| Crystal | Case | Functional | Remark | ¹⁷O quadrupolar coupling constant C_Q [MHz] |
|---|---|---|---|---|
| indium zinc oxide (amorphous, 2 In per 1 Zn) | O atom (bonded to 3 In and 2 Zn; to 2 In and 2 Zn without the defect; 3.51 Å from the defect) at an O vacancy (charge +2; the missing O was bonded to 3 In and 1 Zn; nearest metals In at 2.3 Å, Zn at 2.4 Å, In at 2.7 Å, In at 2.8 Å and In at 3.0 Å) | LAK on r2SCAN geometries | such values missed their lab check; a learned potential made the glass; includes a lasting rearrangement of the glass; the sign means little, as η is near 1 | 2.72 |
| amorphous 10:1:1 indium-gallium-zinc oxide | O atom (bonded to 3 In and 1 Ga; 3.07 Å from the defect) at interstitial H (charge -1; as H on metal; nearest metals In at 1.8 Å, Zn at 2.7 Å, In at 2.9 Å, In at 3.3 Å and Ga at 3.3 Å) | LAK on r2SCAN geometries | such values missed their lab check; a learned potential made the glass; the structure isn't a minimum in HSE06; usually not the lowest form at this charge | -2.48 |